DFT results

r2SCAN+U+rVV10 predicts that CuSeCl$_{5}$ (C2, monoclinic) has a formation energy of -0.46 eV/atom.

r²SCAN predicts that BiIn$_{7}$Sb$_{2}$Te$_{6}$ (C2, monoclinic) has a magnetic moment of 0.00 μB/atom.

Boltzmann equation in PET-MAD, on a structure that the potential relaxed and DFT didn't gives Tl$_{2}$Ca$_{2}$O$_{5}$ (C2/m, monoclinic) (temperature: 300) a mean lattice thermal conductivity at 300 K by the Boltzmann equation in a learned potential of 2.51 W/(m K), a lattice thermal conductivity in its best direction at 300 K by the Boltzmann equation in a learned potential of 3.95 W/(m K), a lattice thermal conductivity in its worst direction at 300 K by the Boltzmann equation in a learned potential of 1.51 W/(m K), a ratio of the best direction's lattice thermal conductivity to the worst's at 300 K by the Boltzmann equation in a learned potential of 2.62, a mean lattice thermal conductivity with one isotope of each element at 300 K by the Boltzmann equation in a learned potential of 2.51 W/(m K) and a mean width of the phonons, as a share of their frequency, at 300 K by the Boltzmann equation in a learned potential of 3.96 %.

HSE06 predicts that NaNbS$_{2}$ (P6$_{3}$/mmc, hexagonal) has a calculated band gap of 1.14 eV.